Simulation summary

crystal, case, method, remark, "reaction energy per molecule (from the uncoated surface and the gas, negative if favourable) [eV]"
bare Cu(100), "ordered monolayer of the phosphonic acid C4H11O3P (R-PO(OH)2 → RPO3H* + ½ H2, R = butyl), 5.26 molecules per nm², 2 per cell", BEEF-vdW on rev-vdW-DF2 geometries, "not checked against measurements; a proton has passed between the heads, so the equation gives their average form", -1.40